RhRu$_{3}$La$_{2}$Si$_{2}$P$_{2}$ (space group C2) was studied in MACE-MPA-0 (machine-learned potential), where its volume equals 17.3 Å³ per atom.
A (100) slab of Ga$_{2}$PtIrBa (space group P4/nmm) (slab thickness = 8.7 Å) was studied in optB88-vdW (remark: doubtful: it includes the strain energy of another functional's geometry), where its surface energy equals 1.16 J m⁻².